First-principles data

We ran hybrid DFT (HSE06) on Ti6Cr2C3N5 (space group P1) and found that its average DOS within approximately ±0.4 eV of the Fermi level is 0.172 states/eV per atom, its spin polarization P close to the Fermi level is -41.52 % and its maximum spin magnetic moment on a single atom is 2.306 μB.
We ran HSE06+D3(BJ) on a neutral S interstitial (S(i)) in Sn4S5Te3 (space group P3m1) (supercell of 36 atoms) and found that its average DOS within approximately ±0.4 eV of the Fermi level is 0.168 states/eV per atom.
We ran r2SCAN+rVV10 on Mn incorporated on the Ir sublattice (Mn(Ir)) (4-fold site) in La2Ir3CuP4 (space group C222) (substituted fraction x = 1/9) and found that its average DOS within approximately ±0.4 eV of the Fermi level is 0.342 states/eV per atom, its spin polarization P close to the Fermi level is -2.29 %, its net magnetic moment of the simulation cell (spin only) is 4.153 μB and its maximum spin magnetic moment on a single atom is 3.859 μB.
We ran HSEsol on a neutral La-on-Au antisite (La(Au)) in La3Rh7Au2 (space group C2/m) (supercell of 36 atoms) and found that its average DOS within approximately ±0.4 eV of the Fermi level is 0.468 states/eV per atom.
We ran r2SCAN+rVV10 on Ca2CoNiN2 (space group P4_2/mnm) and found that its average DOS within approximately ±0.4 eV of the Fermi level is 0.351 states/eV per atom, its spin polarization P close to the Fermi level is 45.93 % and its maximum spin magnetic moment on a single atom is 1.263 μB.
When NaAuGe (space group Imm2) is calculated with hybrid DFT (HSE06), the average DOS within approximately ±0.4 eV of the Fermi level is 0.239 states/eV per atom.
We ran DFT-PBEsol on a neutral missing Sc atom (V(Sc)) (next to 6 Cu, 2 Mg and 6 Sc) in MgSc6Cu5 (space group Cmmm) (supercell of 36 atoms) and found that its average DOS within approximately ±0.4 eV of the Fermi level is 0.869 states/eV per atom.
When Pb incorporated on the In sublattice (Pb(In)) (next to 4 In and 2 Se) in indium(I) selenide (space group C2/m) (substituted fraction x = 1/16) is calculated with OFR2, the average DOS within approximately ±0.4 eV of the Fermi level is 0.234 states/eV per atom.
We ran DFT (r2SCAN) on Ti4Si2CN (space group P-3m1) and found that its average DOS within approximately ±0.4 eV of the Fermi level is 0.395 states/eV per atom.
We ran AM05 on Zn incorporated on the Ni sublattice (Zn(Ni)) (11-fold site) in CaNi6As4 (space group P-6m2) (substituted fraction x = 1/18) and found that its average DOS within approximately ±0.4 eV of the Fermi level is 0.598 states/eV per atom.
We ran HISS on a neutral missing Sb atom (V(Sb)) in CrPt6Sb (space group P4/mmm) (supercell of 32 atoms) and found that its average DOS within approximately ±0.4 eV of the Fermi level is 0.417 states/eV per atom, its spin polarization P close to the Fermi level is 9.71 % and its maximum spin magnetic moment on a single atom is 3.433 μB.
We ran DFT (r2SCAN) on Ca4AgAu2Bi (space group R-3m) and found that its average DOS within approximately ±0.4 eV of the Fermi level is 0.426 states/eV per atom, its GH is 17.44 GPa, its aggregate Young's modulus Y (VRH) is 45.67 GPa, its elastic stiffness coefficient c11 is 73.26 GPa, its elastic stiffness coefficient c12 is 42.19 GPa and its elastic stiffness coefficient c13 is 25.55 GPa.
When Ta incorporated on the Hf sublattice (Ta(Hf)) in hafnium digermanide (space group P3_212) (substituted fraction x = 1/9) is calculated with BEEF-vdW, the average DOS within approximately ±0.4 eV of the Fermi level is 0.347 states/eV per atom.
We ran r2SCAN-L on Nb2V2C3 (space group R3m) and found that its average DOS within approximately ±0.4 eV of the Fermi level is 0.592 states/eV per atom.
We ran DFT (LDA) on CaAg6Ga4 (space group P-6m2) and found that its average DOS within approximately ±0.4 eV of the Fermi level is 0.360 states/eV per atom.
We ran HSE12+SOC on a neutral missing Si atom (V(Si)) in LaAl2Si2 (space group P-3m1) (supercell of 45 atoms) and found that its average DOS within approximately ±0.4 eV of the Fermi level is 0.305 states/eV per atom.